Relaxed structures from a DFT study of these cases:
- C on O's site with added H near the interface of amorphous SiO2 on amorphous InGaZnO4
- C on O's site near the interface of amorphous SiO2 on amorphous InGaZnO4

They can include metastable forms and reference structures, such as a clean host or a free molecule. Learned potentials proposed many of the starting structures, and made any amorphous part.

A periodic cell (CGa20HIn20O149Si35Zn20, net moment 1 μB), relaxed in r2SCAN:
246
Lattice="11 0 0 0 11 0 0 0 26.3236" pbc="T T T"
Si 9.305 10.104 0.085
O 7.618 9.933 0.179
O 9.687 0.595 0.399
O 6.713 1.928 0.351
O 1.532 7.505 0.428
Zn 0.475 5.777 0.545
Zn 8.801 2.205 0.626
O 4.613 3.764 0.55
Ga 6.309 0.187 0.711
O 2.128 2.525 0.756
O 2.092 10.433 0.795
In 5.298 5.83 0.867
O 9.542 6.054 0.955
O 10.116 9.128 1.143
C 6.011 7.828 1.494
Ga 1.065 8.821 1.819
Zn 3.01 3.875 1.998
In 9.073 7.599 2.088
In 1.969 1.003 2.233
O 9.058 3.267 2.206
O 1.063 4.776 2.189
H 6.764 7.746 2.284
Zn 4.856 9.243 2.541
O 6.209 10.921 2.493
O 4.281 5.358 2.7
O 2.701 8.383 2.806
Ga 10.714 3.626 2.873
O 10.981 7.529 3.123
O 6.051 2.859 3.178
O 0.837 10.27 3.153
O 3.672 10.808 3.225
O 0.488 2.038 3.317
O 3.193 2.472 3.424
Zn 7.902 2.481 3.514
Zn 3.729 6.991 3.744
O 8.263 8.571 3.711
Ga 5.601 4.528 3.774
Zn 0.85 5.93 3.917
Zn 7.494 10.321 3.856
In 5.101 1.169 3.973
O 7.055 5.651 3.968
Ga 2.391 9.787 4.095
O 8.656 0.836 4.267
O 5.178 8.213 4.324
O 10.404 4.557 4.508
In 10.745 0.631 4.681
O 2.463 6.16 4.949
In 10.034 8.228 4.914
Zn 6.862 7.397 4.964
Ga 2.653 2.227 5.189
O 6.247 10.881 5.283
O 1.864 0.574 5.361
O 4.816 4.586 5.448
In 8.443 4.946 5.413
O 7.358 3.14 5.588
O 2.701 9.015 5.7
O 10.685 9.888 5.848
O 4.36 1.902 5.901
O 8.646 6.975 5.892
Zn 5.09 9.333 5.979
O 0.255 6.996 6.136
O 10.194 1.876 6.33
O 1.932 3.578 6.258
Zn 10.934 3.674 6.329
Ga 3.22 4.997 6.291
In 7.992 1.229 6.374
Ga 1.967 7.533 6.52
Ga 5.689 3.49 6.718
O 6.263 7.934 6.976
In 2.029 10.496 7.221
O 9.509 4.775 7.303
O 3.086 6.397 7.459
Ga 10.057 6.622 7.542
O 8.224 10.495 7.499
O 6.197 1.817 7.623
O 6.648 4.901 7.648
O 4.294 10.147 7.571
Ga 4.562 0.966 7.663
Zn 10.09 9.849 7.723
O 4.063 3.906 7.906
Ga 7.566 8.823 7.917
O 2.796 1.281 8.16
O 1.625 8.628 8.172
O 9.27 8.125 8.314
Zn 10.428 1.68 8.352
Zn 5.687 6.593 8.372
O 0.395 0.021 8.491
O 8.549 2.217 8.462
Ga 2.454 3.044 8.456
Ga 8.005 4.018 8.605
O 0.618 3.267 8.751
O 0.407 6.158 8.805
Ga 6.871 1.453 9.416
In 2.318 6.976 9.409
O 4.385 7.632 9.505
O 6.874 9.078 9.62
O 5.069 0.712 9.691
Ga 10.811 4.671 9.673
In 4.791 9.613 9.739
Zn 4.888 4.113 9.844
O 6.67 3.289 9.928
O 8.973 4.917 9.925
Zn 0.977 9.669 9.987
O 3.176 3.039 10.252
O 6.278 6.069 10.426
O 3.491 5.564 10.583
O 2.877 10.125 10.745
O 10.334 10.329 10.833
O 7.705 0.687 10.872
In 8.393 9.606 10.924
In 3.181 1.131 10.977
O 1.403 8.019 11.091
Ga 7.935 5.843 11.213
O 0.558 4.976 11.337
Ga 4.786 6.733 11.325
O 9.784 2.537 11.402
Zn 2.389 4.267 11.532
O 8.96 7.307 11.658
Ga 10.584 0.906 11.791
In 7.75 2.665 11.814
O 1.287 1.601 11.944
O 4.768 8.496 12.053
O 5.714 2.506 12.348
In 0.149 6.916 12.341
Zn 10.583 3.845 12.612
O 7.614 4.65 12.586
In 2.7 8.942 12.731
O 7.58 9.465 12.839
O 3.609 1.111 13.062
O 4.568 5.721 13.084
O 9.927 0.07 13.374
O 2.185 6.87 13.387
Si 5.114 1.537 13.54
O 2.456 4.167 13.463
Ga 5.751 9.201 13.536
O 10.222 5.514 13.63
Zn 8.509 7.885 13.561
O 5.933 0.131 13.653
Zn 7.912 0.211 13.684
O 10.406 8.403 13.675
O 1.365 10.18 13.757
In 5.959 4.223 13.893
Si 3.111 5.626 13.897
In 1.893 2.02 13.976
O 8.212 2.105 13.989
O 10.853 2.693 14.139
Si 10.825 9.903 14.122
O 6.621 7.757 14.409
O 4.058 9.23 14.511
O 5.111 2.534 14.785
Si 9.454 2.556 14.959
Si 9.741 5.461 15.173
O 8.636 6.657 15.399
O 9.069 4.035 15.514
O 6.346 5.296 15.541
O 3.398 5.662 15.489
Si 6.981 6.732 15.627
O 10.327 10.04 15.677
O 2.095 2.023 15.956
O 0.018 5.692 16.117
Si 4.023 9.704 16.08
O 9.695 1.558 16.203
O 5.342 10.618 16.27
O 2.708 10.522 16.522
O 7.862 10.776 16.463
Si 9.468 0.016 16.633
Si 3.558 5.125 17.014
Si 2.438 1.018 17.139
O 4.36 3.747 17.053
O 6.631 7.401 17.054
O 4.201 8.467 17.092
Si 6.479 0.199 17.236
O 6.286 1.797 17.394
O 2.057 4.952 17.629
Si 0.541 5.514 17.622
Si 4.934 2.539 17.93
Si 5.233 7.503 17.875
O 3.757 1.429 18.011
O 4.42 6.118 17.971
O 1.221 0.982 18.209
O 9.898 10.77 18.161
O 0.523 7 18.274
O 10.533 4.559 18.468
O 6.426 10.54 18.716
Si 10.868 0.74 19.03
O 9.991 2.085 19.273
O 5.7 8.083 19.326
O 5.333 3.119 19.399
O 2.556 8.107 19.596
Si 10.275 3.596 19.743
Si 1.107 7.386 19.715
Si 5.825 9.614 19.889
O 4.296 9.975 20.312
O 0.222 0.059 20.444
O 3.083 4.034 20.377
O 0.116 8.413 20.474
O 0.611 3.502 20.634
Si 4.661 3.876 20.64
O 1.286 6.034 20.578
O 9.079 4.171 20.707
O 5.219 5.388 20.858
Si 3.28 8.844 20.851
Si 1.728 4.561 21.051
O 6.683 9.789 21.241
Si 0.553 9.744 21.304
O 3.997 7.686 21.746
O 2.125 9.607 21.686
O 4.902 3.027 21.995
Si 4.945 6.418 22.074
Si 8.767 4.011 22.29
O 7.481 3.074 22.516
O 6.402 6.962 22.473
O 1.863 4.621 22.651
O 10.763 9.824 22.689
O 6.03 0.858 22.843
Si 6.7 10.387 22.765
O 8.824 8.052 22.874
Si 6.049 2.457 22.971
O 10.103 3.454 23.009
O 8.466 5.435 23.094
O 8.278 10.623 23.106
O 4.275 5.562 23.302
Si 7.766 6.918 23.287
Si 9.382 9.491 23.408
O 6.024 9.39 23.816
Si 2.81 5.095 23.852
O 5.702 2.915 24.489
O 2.17 6.445 24.517
Si 10.515 3.458 24.581
O 0.68 2.377 24.845
O 2.859 3.803 24.85
O 7.493 6.988 24.902
O 2.791 9.159 25.012
O 9.693 9.442 24.983
O 2.923 0.986 25.118
O 10.859 4.952 25.166
O 9.084 3.2 25.333
Si 2.187 2.427 25.457
Si 2.661 7.607 25.542
In 8.653 5.296 25.612
In 6 8.518 25.635
O 4.204 7.194 25.898
Si 3.126 10.531 25.856
Si 5.916 3.237 26.06
O 6.83 4.587 26.28
O 4.733 10.416 26.307

A periodic cell (CGa20HIn20O149Si35Zn20, net moment 1 μB), relaxed in r2SCAN:
246
Lattice="11 0 0 0 11 0 0 0 26.3236" pbc="T T T"
O 7.582 9.999 0.043
Si 9.27 10.099 0.132
O 6.702 1.983 0.338
O 1.392 7.562 0.435
Ga 6.304 0.237 0.544
O 4.6 3.79 0.526
O 9.665 0.568 0.577
Zn 8.798 2.225 0.643
Zn 0.383 5.801 0.583
O 2.025 2.616 0.665
O 2.131 10.565 0.753
In 5.345 5.875 0.918
O 9.488 6.07 1.003
O 9.877 9.044 1.233
C 6.384 7.751 1.516
Zn 3.023 3.825 1.92
Ga 0.697 8.618 1.971
In 1.66 1.045 2.054
In 8.516 7.566 2.064
O 1.005 4.774 2.219
O 8.974 3.217 2.281
O 6.451 0.005 2.42
Zn 5.282 9.02 2.646
O 4.261 5.294 2.689
H 7.392 10.962 2.661
Ga 10.625 3.674 2.9
O 2.295 8.171 2.928
O 10.627 7.428 3.129
O 0.783 10.279 3.083
O 3.932 10.431 3.117
O 3.115 2.258 3.248
O 6.004 2.824 3.201
O 0.38 2.057 3.343
Zn 7.843 2.435 3.611
Zn 3.576 6.909 3.644
In 4.99 1.095 3.793
Ga 5.597 4.517 3.788
Zn 0.756 5.976 3.899
O 7.103 5.585 3.954
O 8.064 8.666 4.001
Ga 2.423 9.748 3.956
O 5.089 7.957 4.33
O 8.517 0.781 4.445
O 10.358 4.546 4.556
In 10.716 0.567 4.654
In 9.908 8.198 4.928
O 2.375 6.117 4.95
Zn 6.814 7.287 4.992
Zn 7.457 10.183 4.99
Ga 2.62 2.194 5.069
O 1.95 0.491 5.22
O 5.678 10.785 5.422
O 4.858 4.697 5.472
In 8.44 4.923 5.469
O 7.331 3.131 5.647
O 2.703 8.981 5.648
O 4.424 2.064 5.684
O 10.787 9.826 5.802
O 8.606 6.919 6.037
Zn 4.767 8.957 6.017
O 1.956 3.546 6.133
O 0.19 7.001 6.134
O 10.324 1.848 6.336
Zn 10.991 3.691 6.337
Ga 3.201 4.987 6.257
Ga 1.911 7.508 6.473
In 8.201 1.438 6.589
Ga 5.642 3.483 6.722
O 8.179 10.296 6.943
Ga 4.736 0.696 6.995
O 6.208 7.829 6.983
In 2.025 10.466 7.172
O 9.54 4.726 7.346
O 3.045 6.388 7.43
Ga 10.016 6.614 7.553
Zn 10.117 9.796 7.635
O 4.28 10.013 7.631
O 6.175 1.663 7.677
O 6.657 4.841 7.684
O 3 1.223 7.822
Ga 7.534 8.771 7.847
O 4.071 3.904 7.873
O 1.599 8.609 8.146
O 9.252 8.17 8.342
Zn 10.543 1.699 8.422
Ga 2.569 2.878 8.405
Zn 5.703 6.524 8.413
O 8.657 2.226 8.495
O 0.388 10.991 8.454
O 0.732 3.255 8.702
Ga 7.999 3.971 8.656
O 0.374 6.159 8.806
In 2.313 6.934 9.38
O 4.378 7.586 9.521
O 6.874 9.255 9.491
Ga 6.549 1.386 9.556
Ga 10.839 4.631 9.631
In 4.715 9.585 9.736
Zn 4.842 4.073 9.83
O 6.617 3.244 9.925
O 8.992 4.851 9.958
Zn 0.961 9.613 9.975
O 4.976 0.596 10.076
O 3.172 2.923 10.216
O 6.33 6.114 10.425
O 3.528 5.488 10.56
O 7.715 0.711 10.809
O 2.782 10.075 10.793
O 10.342 10.324 10.828
In 8.382 9.637 10.866
In 3.186 1.065 11.12
O 1.391 7.941 11.062
Ga 7.97 5.827 11.221
O 0.577 4.924 11.307
Ga 4.796 6.698 11.322
O 9.821 2.486 11.402
Zn 2.391 4.19 11.487
O 8.989 7.292 11.641
Ga 10.62 0.868 11.832
In 7.783 2.635 11.801
O 1.306 1.597 12.017
O 4.763 8.468 12.049
In 0.144 6.877 12.325
O 5.744 2.488 12.382
Zn 10.607 3.812 12.597
O 7.634 4.619 12.57
In 2.691 8.894 12.728
O 7.574 9.464 12.772
O 4.594 5.703 13.069
O 3.629 1.113 13.183
O 9.939 0.029 13.396
O 2.488 4.143 13.433
O 2.197 6.836 13.37
Zn 8.514 7.901 13.523
Ga 5.752 9.197 13.514
Si 5.157 1.531 13.593
O 10.228 5.481 13.615
O 5.967 0.118 13.682
Zn 7.936 0.181 13.697
O 10.41 8.364 13.69
O 1.373 10.124 13.774
In 6.001 4.215 13.9
Si 3.134 5.603 13.877
In 1.915 2.062 14.043
O 8.242 2.084 13.977
Si 10.836 9.859 14.149
O 10.87 2.695 14.151
O 6.659 7.781 14.396
O 4.075 9.229 14.507
O 5.19 2.534 14.831
Si 9.467 2.549 14.961
Si 9.749 5.45 15.161
O 8.652 6.649 15.392
O 9.067 4.027 15.508
O 6.345 5.325 15.532
O 3.413 5.637 15.469
Si 7.002 6.751 15.62
O 10.336 10.016 15.702
O 2.096 2.066 16.02
O 0.033 5.682 16.097
Si 4.039 9.721 16.071
O 9.719 1.55 16.2
O 5.354 10.639 16.275
O 2.727 10.55 16.505
O 7.876 10.785 16.462
Si 9.483 0.014 16.645
Si 3.575 5.134 17.007
O 6.649 7.429 17.041
O 4.366 3.751 17.064
O 4.214 8.487 17.088
Si 6.494 0.211 17.241
Si 2.458 1.027 17.169
O 6.307 1.809 17.416
O 2.073 4.992 17.624
Si 0.555 5.55 17.608
Si 4.951 2.55 17.945
O 4.445 6.133 17.95
Si 5.251 7.524 17.866
O 3.782 1.431 18.033
O 1.25 0.956 18.244
O 0.532 7.053 18.225
O 9.903 10.795 18.178
O 10.551 4.608 18.472
O 6.453 10.545 18.717
Si 10.878 0.766 19.046
O 10.028 2.131 19.258
O 5.713 8.098 19.32
O 5.34 3.144 19.41
O 2.558 8.168 19.561
Si 10.288 3.642 19.745
Si 1.11 7.446 19.669
Si 5.847 9.626 19.892
O 4.32 10.002 20.311
O 3.078 4.077 20.366
O 0.118 8.464 20.442
O 0.2 0.106 20.476
O 1.29 6.089 20.518
Si 4.652 3.901 20.643
O 0.607 3.57 20.664
O 9.066 4.199 20.687
Si 3.284 8.881 20.831
O 5.226 5.403 20.874
Si 1.734 4.636 21.04
O 6.711 9.801 21.241
Si 0.55 9.776 21.306
O 3.993 7.708 21.713
O 2.128 9.641 21.668
O 4.867 3.035 21.992
Si 4.963 6.465 22.066
Si 8.741 4.04 22.268
O 6.425 7.024 22.426
O 7.451 3.103 22.48
O 1.885 4.769 22.633
O 10.771 9.836 22.697
O 6.039 0.87 22.829
Si 6.701 10.391 22.771
Si 6.032 2.469 22.948
O 8.857 8.069 22.938
O 10.063 3.475 22.996
O 8.446 5.459 23.073
O 8.272 10.62 23.155
O 4.311 5.647 23.331
Si 7.766 6.943 23.282
Si 9.407 9.517 23.455
O 5.984 9.402 23.803
Si 2.831 5.187 23.857
O 5.689 2.924 24.466
Si 10.507 3.483 24.558
O 2.212 6.508 24.581
O 0.691 2.4 24.739
O 2.874 3.853 24.794
O 7.455 6.995 24.887
O 2.787 9.207 25.041
O 9.769 9.525 25.026
O 2.978 1.063 25.064
O 10.853 4.973 25.147
Si 2.187 2.482 25.373
O 9.105 3.196 25.357
In 8.662 5.327 25.641
Si 2.605 7.682 25.638
In 5.972 8.502 25.617
Si 3.141 10.61 25.833
Si 5.897 3.281 26.026
O 4.143 7.298 26.101
O 6.815 4.616 26.237
O 4.758 10.451 26.268

A periodic cell (CGa20HIn20O149Si35Zn20, net moment 1 μB), relaxed in r2SCAN:
246
Lattice="11 0 0 0 11 0 0 0 26.3236" pbc="T T T"
Si 9.313 10.071 0.097
O 4.738 10.299 0.078
O 7.612 9.939 0.18
O 9.716 0.552 0.434
O 6.726 1.877 0.39
O 4.659 3.738 0.544
Zn 0.534 5.764 0.545
O 1.581 7.493 0.509
Zn 8.828 2.165 0.629
Ga 6.279 0.146 0.734
O 2.148 2.55 0.743
O 2.088 10.457 0.822
In 5.378 5.759 0.855
O 9.665 5.962 1.014
O 10.072 9.058 1.143
C 6.724 7.447 1.367
Ga 0.947 8.777 1.884
Zn 2.977 3.918 2.015
In 8.83 7.554 1.983
In 1.877 1.049 2.211
O 9.027 3.256 2.198
O 1.078 4.767 2.223
H 6.211 7.993 2.171
O 6.054 10.807 2.505
O 4.284 5.416 2.66
Zn 4.569 9.448 2.732
O 2.687 8.5 2.848
Ga 10.671 3.667 2.867
O 10.918 7.529 3.099
O 0.721 10.294 3.149
O 6.003 2.892 3.167
O 0.43 2.064 3.333
O 3.49 10.982 3.338
Zn 7.857 2.526 3.513
O 3.138 2.569 3.455
Zn 3.666 7.018 3.726
Ga 5.551 4.563 3.785
O 8.215 8.613 3.777
Zn 0.784 5.955 3.918
Zn 7.4 10.321 3.9
In 5.034 1.254 4.009
O 7.006 5.68 3.97
Ga 2.222 9.899 4.179
O 8.555 0.861 4.266
O 5.13 8.252 4.252
O 10.341 4.577 4.508
In 10.641 0.653 4.677
O 2.418 6.183 4.928
Zn 6.854 7.465 4.907
In 9.98 8.243 4.866
Ga 2.567 2.258 5.188
O 6.13 10.924 5.284
O 1.762 0.608 5.4
O 4.761 4.617 5.45
In 8.382 4.976 5.428
O 7.286 3.174 5.583
O 2.671 9.051 5.713
O 10.677 9.889 5.822
O 4.272 1.943 5.928
O 8.621 6.985 5.923
Zn 5.011 9.342 5.97
O 0.213 7.024 6.118
O 10.12 1.901 6.327
O 1.867 3.609 6.276
Zn 10.873 3.696 6.328
Ga 3.155 5.027 6.279
In 7.93 1.274 6.384
Ga 1.911 7.571 6.522
Ga 5.621 3.526 6.733
O 6.213 7.963 6.931
O 9.46 4.787 7.313
In 1.98 10.525 7.257
O 3.037 6.43 7.443
O 8.185 10.499 7.424
Ga 10.002 6.652 7.517
O 6.138 1.849 7.627
O 6.602 4.929 7.649
O 4.242 10.169 7.582
Ga 4.51 0.987 7.666
Zn 10.049 9.862 7.682
O 4.009 3.944 7.91
Ga 7.524 8.84 7.88
O 2.748 1.301 8.193
O 1.577 8.65 8.181
Zn 5.648 6.62 8.348
O 9.225 8.154 8.318
Zn 10.373 1.701 8.357
O 0.327 0.037 8.496
O 8.492 2.233 8.46
Ga 2.405 3.071 8.46
Ga 7.961 4.042 8.609
O 0.57 3.281 8.758
O 0.363 6.184 8.785
Ga 6.814 1.482 9.425
In 2.283 6.988 9.402
O 4.356 7.643 9.487
O 6.838 9.112 9.585
O 5.028 0.73 9.695
Ga 10.772 4.701 9.661
In 4.755 9.627 9.736
Zn 4.846 4.135 9.847
O 6.627 3.316 9.931
O 8.938 4.92 9.934
Zn 0.931 9.671 9.992
O 3.14 3.059 10.253
O 6.261 6.098 10.424
O 3.462 5.584 10.581
O 2.842 10.134 10.737
O 7.673 0.703 10.858
In 8.36 9.621 10.895
O 10.305 10.332 10.854
In 3.144 1.143 10.967
O 1.381 8.022 11.092
Ga 7.911 5.856 11.219
O 0.527 4.99 11.326
Ga 4.766 6.747 11.316
O 9.764 2.535 11.409
Zn 2.356 4.286 11.53
O 8.948 7.313 11.655
Ga 10.566 0.909 11.808
In 7.735 2.674 11.815
O 1.265 1.611 11.95
O 4.752 8.512 12.035
O 5.703 2.513 12.347
In 0.131 6.921 12.345
Zn 10.567 3.849 12.61
O 7.598 4.657 12.588
In 2.687 8.948 12.723
O 7.565 9.481 12.819
O 3.595 1.115 13.05
O 4.556 5.73 13.073
O 9.915 0.075 13.395
O 2.175 6.879 13.39
Si 5.099 1.542 13.533
O 2.44 4.178 13.459
Zn 8.5 7.903 13.547
Ga 5.746 9.206 13.52
O 10.221 5.513 13.638
O 5.921 0.139 13.655
Zn 7.9 0.218 13.689
O 10.394 8.408 13.682
O 1.358 10.183 13.749
In 5.941 4.228 13.89
Si 3.102 5.635 13.892
In 1.887 2.034 13.977
O 8.203 2.111 13.998
O 10.845 2.697 14.139
Si 10.822 9.905 14.129
O 6.627 7.757 14.387
O 4.065 9.222 14.501
O 5.086 2.539 14.778
Si 9.45 2.557 14.966
Si 9.741 5.463 15.181
O 8.638 6.659 15.403
O 9.07 4.037 15.525
O 6.343 5.303 15.533
O 3.406 5.655 15.482
Si 6.983 6.737 15.613
O 10.352 10.041 15.691
O 2.1 2.032 15.956
O 0.02 5.694 16.127
Si 4.036 9.695 16.069
O 9.699 1.558 16.209
O 5.366 10.59 16.272
O 2.727 10.528 16.491
O 7.883 10.762 16.469
Si 9.487 0.014 16.643
Si 3.574 5.117 17.006
O 6.628 7.416 17.032
Si 2.459 1.015 17.124
O 4.383 3.743 17.051
O 4.189 8.458 17.085
Si 6.497 0.184 17.237
O 6.303 1.785 17.383
O 2.075 4.943 17.621
Si 0.563 5.513 17.625
Si 4.955 2.531 17.923
Si 5.234 7.501 17.861
O 3.778 1.422 17.997
O 4.434 6.11 17.963
O 1.255 0.95 18.202
O 9.918 10.762 18.171
O 0.557 7 18.276
O 10.572 4.552 18.483
O 6.445 10.536 18.722
Si 10.911 0.716 19.034
O 10.057 2.07 19.277
O 5.709 8.073 19.31
O 5.353 3.103 19.396
O 2.594 8.096 19.608
Si 1.141 7.384 19.718
Si 10.331 3.578 19.752
Si 5.85 9.596 19.886
O 4.329 9.964 20.33
O 0.277 0.042 20.449
O 3.122 4.041 20.399
O 0.152 8.409 20.485
Si 4.7 3.863 20.645
O 1.313 6.033 20.578
O 0.656 3.509 20.665
O 9.11 4.112 20.699
O 5.275 5.368 20.866
Si 3.324 8.823 20.867
Si 1.769 4.575 21.074
O 6.72 9.73 21.234
Si 0.6 9.733 21.32
O 2.169 9.578 21.71
O 4.054 7.663 21.752
O 4.941 3.011 21.998
Si 5.015 6.404 22.08
Si 8.817 3.95 22.283
O 7.52 3.033 22.532
O 6.476 6.946 22.468
O 1.923 4.687 22.672
O 10.813 9.826 22.707
Si 6.738 10.349 22.749
O 6.056 0.815 22.79
O 8.898 8.029 22.842
Si 6.084 2.41 22.961
O 10.146 3.382 23.005
O 8.553 5.396 23.031
O 8.315 10.597 23.078
Si 7.868 6.863 23.241
O 4.362 5.559 23.33
Si 9.421 9.473 23.397
O 6.065 9.377 23.831
Si 2.899 5.077 23.881
O 5.732 2.812 24.493
Si 10.583 3.418 24.571
O 2.322 6.391 24.659
O 0.754 2.332 24.816
O 2.949 3.742 24.814
O 7.614 6.922 24.856
O 9.681 9.425 24.982
O 10.945 4.912 25.137
O 2.809 9.129 25.064
O 3.012 0.957 25.16
Si 2.251 2.397 25.449
O 9.166 3.16 25.352
In 6.178 8.423 25.602
In 8.747 5.257 25.679
Si 2.736 7.603 25.658
Si 3.146 10.498 25.91
Si 5.952 3.182 26.05
O 4.297 7.282 26.095
O 6.886 4.519 26.218

A periodic cell (CGa20HIn20O149Si35Zn20, charge +1), relaxed in r2SCAN:
246
Lattice="11 0 0 0 11 0 0 0 26.3236" pbc="T T T"
O 4.624 2.942 0.11
Si 9.289 9.891 0.069
O 7.618 9.689 0.168
O 9.781 0.367 0.276
C 5.072 7.341 0.345
O 7.007 1.663 0.362
In 4.861 5.155 0.369
Zn 9.054 2.027 0.593
O 1.206 7.783 0.559
Zn 0.255 5.961 0.676
O 3.809 7.928 0.721
Ga 6.368 10.984 0.704
O 2.291 2.866 1.045
O 9.258 5.988 1.036
O 2.916 10.786 1.115
H 5.707 7.447 1.243
O 9.868 8.972 1.296
O 8.926 3.16 2.15
In 8.699 7.456 2.204
Ga 0.616 8.73 2.155
In 1.971 1.198 2.326
O 0.722 4.934 2.298
O 5.812 10.671 2.397
O 4.207 5.267 2.46
Zn 4.097 9.527 2.467
Zn 2.535 4.194 2.598
Ga 10.475 3.676 2.919
O 2.312 8.478 3.034
O 5.87 2.826 3.084
O 0.626 10.425 3.087
O 0.364 2.128 3.348
O 10.613 7.504 3.281
Zn 7.718 2.437 3.421
O 3.036 2.617 3.666
Ga 5.442 4.526 3.673
Zn 3.5 7.003 3.659
O 7.905 8.514 3.74
O 3.37 10.961 3.653
Zn 7.143 10.274 3.814
O 6.907 5.652 3.899
In 4.936 1.25 4.063
O 8.413 0.757 4.171
Zn 0.49 5.967 4.186
O 4.913 8.218 4.172
Ga 1.993 9.931 4.318
In 10.498 0.672 4.615
O 10.112 4.515 4.58
O 2.352 5.768 4.585
Zn 6.55 7.363 4.904
In 9.652 8.267 5.024
O 6.02 10.894 5.285
Ga 2.47 2.19 5.359
O 4.711 4.605 5.394
O 1.572 0.601 5.523
O 7.132 3.077 5.516
In 8.153 4.914 5.5
O 10.628 9.853 5.737
O 2.529 9.024 5.8
Zn 4.824 9.311 5.906
O 4.203 1.922 6.017
O 8.421 6.925 5.961
O 0.102 6.969 6.078
Ga 3.061 5.018 6.167
In 7.803 1.21 6.341
O 9.964 1.845 6.299
Zn 10.747 3.626 6.343
O 1.766 3.58 6.39
Ga 5.502 3.479 6.711
Ga 1.688 7.657 6.677
O 6.083 7.941 6.903
O 8.15 10.376 7.229
O 9.37 4.74 7.313
O 2.856 6.416 7.317
In 1.943 10.532 7.364
O 6.087 1.811 7.645
O 6.582 4.885 7.561
Ga 9.921 6.561 7.551
Zn 9.996 9.858 7.649
O 4.159 10.142 7.596
Ga 4.464 0.95 7.739
Ga 7.448 8.785 7.83
O 3.959 3.976 7.898
O 2.696 1.308 8.246
O 9.178 8.119 8.247
Zn 5.627 6.563 8.328
O 1.451 8.642 8.274
Zn 10.281 1.676 8.369
Ga 2.33 3.096 8.432
O 0.235 0.018 8.503
O 8.42 2.199 8.463
Ga 7.895 4.008 8.617
O 0.487 3.23 8.789
O 0.323 6.126 8.766
Ga 6.75 1.491 9.443
In 2.246 6.925 9.414
O 4.302 7.595 9.419
O 6.822 9.144 9.542
O 4.977 0.698 9.714
Ga 10.722 4.657 9.688
Zn 4.775 4.091 9.841
In 4.721 9.575 9.756
O 6.566 3.328 9.92
O 8.893 4.918 9.91
Zn 0.851 9.642 10.057
O 3.076 3.053 10.23
O 6.271 6.133 10.382
O 3.439 5.556 10.578
O 2.79 10.114 10.716
O 7.631 0.714 10.847
In 3.071 1.131 10.942
In 8.306 9.665 10.911
O 10.26 10.351 10.894
O 1.361 7.99 11.088
Ga 7.9 5.855 11.216
O 0.498 4.993 11.329
Ga 4.762 6.716 11.29
O 9.742 2.544 11.421
Zn 2.312 4.254 11.532
O 8.956 7.296 11.665
In 7.724 2.646 11.846
Ga 10.538 0.923 11.86
O 1.238 1.624 11.963
O 4.766 8.515 11.95
O 5.681 2.527 12.316
In 0.126 6.925 12.373
Zn 10.539 3.869 12.628
O 7.605 4.646 12.575
In 2.687 8.944 12.699
O 7.597 9.5 12.854
O 3.574 1.107 13.014
O 4.57 5.72 13.026
O 2.197 6.88 13.364
O 9.906 0.087 13.45
Si 5.081 1.527 13.483
O 2.453 4.171 13.451
Zn 8.521 7.905 13.543
Ga 5.769 9.195 13.454
O 5.924 0.14 13.579
O 10.309 5.523 13.707
O 10.411 8.425 13.715
O 1.369 10.199 13.713
Zn 7.893 0.206 13.888
In 5.934 4.202 13.873
Si 3.121 5.631 13.854
In 1.89 2.025 13.995
O 8.207 2.14 14.043
O 10.851 2.712 14.131
Si 10.848 9.922 14.15
O 6.606 7.7 14.299
O 4.089 9.208 14.42
O 5.071 2.503 14.744
Si 9.471 2.602 14.986
Si 9.786 5.505 15.238
O 3.452 5.657 15.433
O 8.65 6.686 15.363
O 6.383 5.266 15.5
Si 6.992 6.715 15.543
O 9.117 4.077 15.564
O 10.457 10.093 15.735
O 2.014 1.986 15.988
Si 4.076 9.682 15.988
O 9.764 1.628 16.239
O 5.412 10.581 16.166
O 10.998 5.782 16.257
O 7.942 10.853 16.251
O 2.775 10.514 16.408
Si 9.543 0.08 16.625
Si 3.623 5.079 16.938
O 4.445 3.716 16.961
O 6.64 7.408 16.95
O 4.221 8.444 16.995
Si 6.556 0.193 17.098
Si 2.458 0.954 17.115
O 6.313 1.768 17.364
O 2.136 4.827 17.542
Si 0.672 5.492 17.686
Si 5.249 7.479 17.778
Si 4.955 2.518 17.884
O 4.443 6.095 17.901
O 3.779 1.411 17.959
O 1.309 0.732 18.237
O 9.835 10.852 18.187
O 0.843 6.936 18.4
O 6.654 10.443 18.515
O 10.722 4.534 18.587
Si 10.963 0.608 19.095
O 5.757 8.041 19.213
O 5.288 3.152 19.345
O 10.348 2.055 19.469
O 2.865 8.26 19.564
Si 6.099 9.546 19.721
Si 1.566 7.313 19.778
Si 10.578 3.585 19.882
O 4.671 10.088 20.297
O 2.07 5.967 20.516
O 0.222 10.78 20.453
Si 4.918 3.876 20.72
O 5.137 5.489 20.748
O 0.545 8.156 20.709
O 0.882 3.666 20.82
O 9.354 4.088 20.843
Si 3.586 9.015 20.817
O 7.158 9.557 20.929
O 3.369 3.669 21.107
Si 2.072 4.587 21.34
Si 0.818 9.612 21.386
O 2.417 9.781 21.631
O 4.291 7.871 21.739
O 5.82 3.266 21.899
Si 5.149 6.531 21.979
O 6.467 0.725 22.228
O 6.703 6.843 22.264
Si 9.186 3.86 22.43
Si 7.101 10.246 22.402
Si 6.64 2.215 22.774
O 8.193 2.645 22.751
O 9.132 7.826 22.816
O 0.113 9.606 22.831
O 2.016 5.033 22.921
O 8.628 10.418 22.938
O 10.584 3.6 23.175
O 8.572 5.209 23.162
Si 8 6.749 23.189
O 4.505 5.844 23.341
Si 9.657 9.264 23.398
O 6.27 9.358 23.429
Si 3.055 5.558 24.026
O 6.093 2.296 24.296
Si 10.947 3.734 24.755
O 2.628 6.902 24.834
O 7.629 6.877 24.777
O 1.288 2.926 25.043
O 9.735 9.181 25.008
O 3.249 4.438 25.227
O 10.935 5.308 25.224
In 6.16 8.493 25.196
O 2.674 9.505 25.238
O 3.111 1.274 25.25
O 9.559 3.252 25.523
In 8.604 5.153 25.612
Si 6.125 2.739 25.83
Si 2.779 2.813 25.804
O 5.023 10.486 25.873
Si 3.415 10.827 25.9
Si 2.522 8.057 25.956
O 6.744 4.245 26.05
